{"compound": "Sr2PtZn", "space_group": "#11", "method": "r²SCAN", "ρλ along the worst axis [×10⁻¹⁶ Ω m²]": 30.9}
{"compound": "La6Si2Sb", "space_group": "#71", "method": "r²SCAN", "ρλ along the worst axis [×10⁻¹⁶ Ω m²]": 45.8, "spin polarization P of the electric current [%]": 27}
{"compound": "Cm2AsSe", "space_group": "#166", "method": "r2SCAN+rVV10", "ρλ along the worst axis [×10⁻¹⁶ Ω m²]": 22.2}
{"compound": "La3Mg2Rh3", "space_group": "#193", "method": "r²SCAN", "ρλ along the worst axis [×10⁻¹⁶ Ω m²]": 26.2, "spin polarization P of the electric current [%]": -18}
{"compound": "ScFe2GeC", "space_group": "#63", "method": "r²SCAN", "ρλ along the worst axis [×10⁻¹⁶ Ω m²]": 36.7}
{"compound": "ScRh4In3", "space_group": "#139", "method": "r²SCAN", "ρλ along the worst axis [×10⁻¹⁶ Ω m²]": 31.7}
{"compound": "Y4Ni3Ga16", "space_group": "#123", "method": "r²SCAN", "ρλ along the worst axis [×10⁻¹⁶ Ω m²]": 49.2}
{"compound": "Ba2ZnAl4Ge3", "space_group": "#115", "method": "r²SCAN", "ρλ along the worst axis [×10⁻¹⁶ Ω m²]": 140}
{"compound": "Mg8Pd2In", "space_group": "#12", "method": "r²SCAN", "ρλ along the worst axis [×10⁻¹⁶ Ω m²]": 23.2}
{"compound": "VCr3Al", "space_group": "#8", "method": "r²SCAN", "ρλ along the worst axis [×10⁻¹⁶ Ω m²]": 42.2}
{"compound": "Ni7AlSn2As2", "space_group": "#139", "method": "r²SCAN", "ρλ along the worst axis [×10⁻¹⁶ Ω m²]": 32.9}
{"compound": "Mg2InGe", "space_group": "P21/m", "method": "r²SCAN", "ρλ along the worst axis [×10⁻¹⁶ Ω m²]": 21.7}
{"compound": "Sc4ZrPt5", "space_group": "#123", "method": "r²SCAN", "ρλ along the worst axis [×10⁻¹⁶ Ω m²]": 11.0}
{"compound": "SrCuCrTe3", "space_group": "#63", "method": "r2SCAN+rVV10", "ρλ along the worst axis [×10⁻¹⁶ Ω m²]": 306, "spin polarization P of the electric current [%]": 77}
{"compound": "Y2AgZn4Al3", "space_group": "#115", "method": "r²SCAN", "ρλ along the worst axis [×10⁻¹⁶ Ω m²]": 17.4}
{"compound": "Ba2AuZn6Ga", "space_group": "#12", "method": "r²SCAN", "ρλ along the worst axis [×10⁻¹⁶ Ω m²]": 36.7}
{"compound": "MnVS4", "space_group": "#12", "method": "r2SCAN+rVV10", "ρλ along the worst axis [×10⁻¹⁶ Ω m²]": 149, "spin polarization P of the electric current [%]": 97}
{"compound": "Y6Pd2O", "space_group": "#14", "method": "r²SCAN", "ρλ along the worst axis [×10⁻¹⁶ Ω m²]": 38.3, "spin polarization P of the electric current [%]": -11}
{"compound": "Ba2Pd7ZnP3", "space_group": "#119", "method": "r²SCAN", "ρλ along the worst axis [×10⁻¹⁶ Ω m²]": 57.7}
{"compound": "Pd8Ge2Si", "space_group": "#12", "method": "r²SCAN", "ρλ along the worst axis [×10⁻¹⁶ Ω m²]": 21.5}
{"compound": "Ca2Pd4CuSb3", "space_group": "#115", "method": "r²SCAN", "ρλ along the worst axis [×10⁻¹⁶ Ω m²]": 27.1}
{"compound": "LaCu2InSi", "space_group": "#129", "method": "r²SCAN", "ρλ along the worst axis [×10⁻¹⁶ Ω m²]": 19.2}
{"compound": "Ag2PbBiF8", "space_group": "P-1", "method": "r²SCAN", "ρλ along the worst axis [×10⁻¹⁶ Ω m²]": 153, "spin polarization P of the electric current [%]": -100}
{"compound": "Pt3Au5", "space_group": "#65", "method": "r²SCAN", "ρλ along the worst axis [×10⁻¹⁶ Ω m²]": 11.3}
{"compound": "Sc3Fe4Ge4", "space_group": "#71", "method": "r²SCAN", "ρλ along the worst axis [×10⁻¹⁶ Ω m²]": 35.1}
{"compound": "Mg7In6", "space_group": "#166", "method": "r²SCAN", "ρλ along the worst axis [×10⁻¹⁶ Ω m²]": 12.1}
{"compound": "Sc3GaB4", "space_group": "#47", "method": "r²SCAN", "ρλ along the worst axis [×10⁻¹⁶ Ω m²]": 23.9}
{"compound": "La3Ir2Ge4", "space_group": "#12", "method": "r²SCAN", "ρλ along the worst axis [×10⁻¹⁶ Ω m²]": 42.3}
{"compound": "Mg4IrPdGe2", "space_group": "#187", "method": "r²SCAN", "ρλ along the worst axis [×10⁻¹⁶ Ω m²]": 832}
{"compound": "Pd14CuGe", "space_group": "#38", "method": "r²SCAN", "ρλ along the worst axis [×10⁻¹⁶ Ω m²]": 19.6, "spin polarization P of the electric current [%]": 1}
{"compound": "MgCu6Al8", "space_group": "#148", "method": "r²SCAN", "ρλ along the worst axis [×10⁻¹⁶ Ω m²]": 16.3}
{"compound": "GaV2S4", "space_group": "#44", "method": "r²SCAN", "ρλ along the worst axis [×10⁻¹⁶ Ω m²]": 240}